DFT results

- alpha-quartz SiO2 in P3_221, nearest-neighbor Cu_i–Hf_Si pair, charge +1, atom: O with 1 Si at 1.63 Å, 1 Hf at 1.97 Å and 1 Cu at 2.05 Å, 2.0 Å from the defect: r²SCAN ΔSCF (remark: such values missed their lab check) O 1s core-level binding energy shift from the defect-free crystal 0.62 eV, O 1s initial-state CLS vs. defect-free bulk 1.40 eV, screening contribution to the O 1s binding-energy shift with respect to the pristine crystal -0.78 eV
- monoclinic-phase HfO2(010) capacitor with Mo(110) electrodes and 5.6 excess O atoms per nm², O atom (bonded to 2 Hf at 2.10 to 2.11 Å and 2 Mo at 2.12 to 2.18 Å; 2.6 Å from the defect's centre; 1.7 Å into the monoclinic HfO2(010) from the electrode's outer plane) at interstitial O (1.5 Å outside the electrode's outer plane) in a stack: PBEsol ΔSCF on r²SCAN geometries (remark: atoms' shifts narrowly missed their lab check; one small model of the interface) XPS binding-energy shift of O 1s from the same atom's defect-free value -0.14 eV, initial-state O 1s binding energy shift relative to the same atom in the defect-free structure -0.19 eV, final-state relaxation contribution to the O 1s BE shift vs. the same atom with no defect 0.05 eV
- orthorhombic-phase Hf0.5Zr0.5O2 with TiN(111) top and bottom electrodes and 5.6 O atoms added per nm², O atom (bonded to 1 Si at 1.86 Å, 2 Hf at 2.19 to 2.43 Å and 2 Ti at 2.42 to 2.43 Å; bonded to the added Si; 1.3 Å outside the electrode's outer plane that the polarization points towards) at Si on Ti's site (in the electrode's outer plane that the polarization points towards) in a stack: LAK ΔSCF on r²SCAN geometries (remark: atoms' shifts narrowly missed their lab check; one small model of the interface; the oxide has a head-to-head domain wall) XPS binding-energy shift of O 1s from the same atom's defect-free value 0.45 eV
- monoclinic ZrO2, nearest-neighbor Hf_Zr–Ge_Zr pair, charge -2, atom: O with 1 Ge at 2.03 Å, 1 Zr at 2.05 Å and 1 Hf at 2.07 Å, 2.0 Å from the defect: HSE06 ΔSCF on r²SCAN geometries (remark: such values missed their lab check) O 1s core-level shift relative to the same site in the perfect crystal -0.42 eV, O 1s XPS chemical shift vs. the mean of all oxygen sites in the defect-free crystal -0.67 eV
- bilayer of a-HfO2 on top of a-Al2O3, O atom (bonded to 2 Al at 1.78 to 1.79 Å and 1 Hf at 2.04 Å; 3.3 Å from the defect's centre; 1.0 Å into the amorphous Al2O3 from the interface) at interstitial H (charge +1; 0.6 Å into the amorphous HfO2 from the interface) in a stack: HSE06 ΔSCF (remark: atoms' shifts narrowly missed their lab check; one small model of the interface; includes a wider rearrangement of the stack) XPS binding-energy shift of O 1s from the same atom's defect-free value 0.15 eV
- ZrSiO4 in I41/amd, vacancy of O next to interstitial H, charge +1, atom: O with 1 Si at 1.63 Å and 2 Zr at 2.04 to 2.29 Å, 4.2 Å from the defect: r²SCAN ΔSCF (remark: such values missed their lab check; the H fills the vacancy) O 1s core-level binding energy shift from the defect-free crystal 0.59 eV, O 1s initial-state CLS vs. defect-free bulk 0.61 eV, screening contribution to the O 1s binding-energy shift with respect to the pristine crystal -0.02 eV
- amorphous ternary oxide containing indium and gallium in a mole ratio of 1 to 2, O atom (neighbours Ga at 1.88 Å (which has 4 O), Ga at 1.94 Å (4 O), In at 2.23 Å (6 O), In at 2.31 Å (6 O)), defect-free, melt-quenched sample 3: r²SCAN ΔSCF (remark: not checked against measurements; a learned potential made the glass) O 1s BE shift vs. mean O BE of the defect-free film 0.72 eV
- bare β-Ga2O3(010), O atom (bonded to Mo, and to Ga of the surface) of intact adsorbed MoO2Cl2, coverage 0.73 per nm²: HSE06 ΔSCF on r²SCAN+rVV10 geometries (remark: not checked against measurements; the surface is metastable, as it has a lower form; at best metastable, as a reacted form is lower; less sure, as electrons probably drifted into a level that the hole pulls down) O 1s XPS chemical shift referenced to the O atom bonded to Mo in the free MoO2Cl2 molecule -1.46 eV